Computed values

a free-standing (101) film of 6 cation layers cut from tetragonal (P42/nmc) Hf0.5Zr0.5O2, indexed on a 3.6 × 3.6 × 5.2 Å cell, Hf and Zr in alternate planes, bare, doped with 2 Gd for Hf and 1 O vacancy per 45 Å² cell, dopants in the middle layers | one-shot HSE06 on r2SCAN+rVV10 orbitals and geometries (remark: not checked against measurements; the doped film is only metastable; the k-mesh can miss a band edge; 4f levels left out) | E$_{vac}$ − E$_{VBM}$ at the surface with the higher E$_{vac}$ 7.89 eV | ionisation energy I measured to the lower of the slab's two vacuum levels 7.40 eV | electron affinity (EA) at the higher-vacuum-level face 2.59 eV | electron affinity of the surface with the lower vacuum level 2.10 eV | calculated energy gap (counting any surface states) 5.30 eV
silicon nitride wet-etch step in which aqueous H$_{3}$O⁺ breaks the Si-N bond of the model cluster SiH(OH)$_{2}$-NHSiH$_{3}$ by acid hydrolysis, plus 3 explicit H2O, etchant conc. 1 M, proceeding associatively | ωB97M-V/C-PCM//B3LYP-D4 (remark: this method missed its lab check; the vibrations don't confirm a saddle; ωB97M-V's Si-N barriers are far below those from measured etch rates) | Gibbs free energy barrier at 25 °C (largest rise from the reactants or any preceding minimum) 30.9 kJ mol⁻¹ | log10 of the pseudo-first-order Eyring rate constant per bond in s⁻¹ at 25 °C and 1 mol/L etchant 7.4
bare (110) face of molybdenum, reaction MoOCl4 → MoOCl3* + Cl* at a full inhibitor layer of butanethiol (bound by BuSH → C4H9S* + ½ H2; 5.9 per nm²), less one molecule per cell,, 1.54 nm² supercell | r2SCAN+rVV10 (remark: not checked against measurements; an unconfirmed saddle; the inhibitors move aside, over an unknown barrier) | ΔE‡ relative to the separated reactants -4.88 eV | activation barrier from the adsorbed state 0.14 eV
adsorbate-free Cu (111) facet, C atom (in C6H15InN; bonded to 3 H and In) of reacted (3-dimethylaminopropyl)dimethylindium (split into C6H15InN (on Cu) and CH3 (on Cu)), 1.14 nm⁻² coverage | r2SCAN ΔSCF on r2SCAN+rVV10 geometries (remark: its lab check passed, but had no case like this; other products may be lower) | C 1s binding energy (referenced to the Fermi level, calibrated to one measured line) 283.37 eV
low-density a-InGaZnO$_{4}$ model with ρ = 5.24 g·cm⁻³, O atom (bonded to 2 In and 2 Ga; to 1 In and 2 Ga without the defect; 2.70 Å from the defect) at an O vacancy holding one H (charge -1; as H on metal; the missing O was bonded to 2 Ga and 1 Zn; nearest metals Zn at 1.5 Å, Ga at 1.7 Å, Ga at 2.1 Å, In at 3.3 Å and In at 3.8 Å) | DFT-r2SCAN (remark: such values missed their lab check; a learned potential made the glass; metals trap two of the electrons, and in HSE06 such forms are almost never as stable as charge +1) | ¹⁷O quadrupole coupling C_Q (eQV_zz/h) -2.94 MHz | quadrupolar asymmetry 0.49
Sn-doped Si (Fd-3m, 3.12 at.% substitutional Sn, 1.5×10²¹ cm⁻³), regularly spaced neutral dopants, constrained to the pristine r2SCAN cell, no SO coupling | DFT-r2SCAN (remark: not checked against measurements) | number of free carriers per dopant atom in the host bands 0.00
antipolar orthorhombic (Pbca) Hf0.5Zr0.5O2 with C on 3.12% of the cation sites, stress-free, one quasi-random Zr16Hf15CO64 cell | r2SCAN+rVV10 | Bader charge of C (average) 2.36 e | Bader charge of Hf (average) 2.73 e | Bader charge of Zr (average) 2.69 e | Bader charge of O (average) -1.35 e
pristine (100) surface of TiN, inhibitor layer of trimethoxy(propyl)silane (bound by Si(nPr)(OMe)3 → SiC5H13O2* + CH3O*), surface cell area 1.78 nm², 0.6 molecules nm⁻² | r2SCAN+rVV10 (remark: its electronic state is in doubt) | E$_{vac}$ − E$_{F}$ 2.40 eV
a-SiO$_{2}$ with 4.1 Si-CH$_{3}$ groups/nm², etch step (*O)3Si(CH3) + HCl(g) → (*O)3SiCl + CH4(g) (HCl replacing CH3), surface Si with pre-reaction bonds to O of 1.62, 1.64 and 1.67 Å and to C of 1.85 Å, of which the 1.85 Å one breaks, lateral cell area 1.45 nm² | r2SCAN+rVV10 (remark: one patch of a glass that a learned potential made; one site of one small amorphous model) | position of the slab's highest filled level prior to reaction, with the vacuum level set to zero -7.25 eV | E$_{LUMO}$ (slab, before reaction, vs. vacuum) -1.11 eV | μ$_{⊥}$(TS) − μ$_{⊥}$(initial surface) per cell, positive toward the vacuum -0.50 e Å
gaseous SiH2(NHtBu), name: (tert-butylamido)dihydridosilicon | binary-encounter-Bethe (BEB) theory on Hartree-Fock orbitals with an ωB97M-V threshold (remark: not checked against measurements) | Maxwell-averaged electron ionisation rate coefficient ⟨σv⟩ at T$_{e}$ = 2 eV 7.2e-16 m³/s | Maxwell-averaged electron ionisation rate coefficient ⟨σv⟩ at T$_{e}$ = 3 eV 4.2e-15 m³/s | Maxwell-averaged electron ionisation rate coefficient ⟨σv⟩ at T$_{e}$ = 5 eV 2.3e-14 m³/s | Maxwell-averaged electron ionisation rate coefficient ⟨σv⟩ at T$_{e}$ = 10 eV 1.2e-13 m³/s
gas-phase dissociation TiCl3(OiPr) → TiCl2(OiPr) + Cl | r2SCAN-D4//ωB97X-D3(BJ) (remark: not checked against measurements) | bond strength (BDE, 0 K) 4.31 eV
amorphous HfO2 with 6.7 OH per nm², surface Hf atom (bonded to 7 O, and to F of the adsorbate; 3.7 Å below the adsorbate-free surface's top heavy atom) beside intact adsorbed ClF3, coverage 0.84 per nm² | r2SCAN+rVV10 (remark: one small patch, and a learned potential made the glass; at best metastable, as a reacted form is lower) | smallest bonded Hf–O distance 2.07 Å | longest Hf–O bond length 2.34 Å | bond length between surface Hf and adsorbate F 2.37 Å
polar orthorhombic (Pca21) ZrO2 with La on 6.25% of the cation sites, Si on 3.12% of the cation sites and compensating vacancies on 1.56% of the O sites, stress-free, one quasi-random Zr29La2SiO63 cell, single domain, axis 1 the long one and 3 along the polarization as counted from fluorite | DFT-r2SCAN (remark: not checked against measurements; the polar phase is strongly distorted) | elastic stiffness constant C$_{11}$ 282 GPa | elastic stiffness constant C$_{22}$ 350 GPa | elastic stiffness constant C$_{33}$ 358 GPa | elastic stiffness constant C$_{23}$ 123 GPa | elastic stiffness constant C$_{13}$ 98 GPa | elastic stiffness constant C$_{12}$ 108 GPa
h-BN (space group P63/mmc), Ga on B's site | r2SCAN+rVV10 with HSE06 band edges (remark: may be too deep; such peaks were too low in GaN) | free-to-bound emission peak (radiative hole capture, initial q = -2) 3.53 eV
amorphous SiOCN containing 11 atomic percent hydrogen (modeled as Si$_{40}$O$_{40}$N$_{18}$C$_{10}$H$_{14}$), one triplet O2 molecule, at one cell's bottleneck, in a ring of 9 Si, 2 C, 4 N and 3 O atoms, centred 1.97 Å from the nearest atom of the undisturbed glass, closest contact O to H 2.37 Å, at the transition state | r2SCAN+rVV10 (remark: the glass is a bond-switching model; the search can miss sites where the gas takes an electron or reacts) | QTAIM charge of the molecule -0.08 e | fraction of the gas-phase spin moment remaining localized on the molecule 0.97 | molecular bond length 1.231 Å | max. atomic displ. (host atoms) 1.19 Å | glass strain energy 0.34 eV
gaseous Ga(NCO)⁺, doublet, cation of: (isocyanato)gallium | ωB97X-D3(BJ) | Ga–N interatomic distance 1.802 Å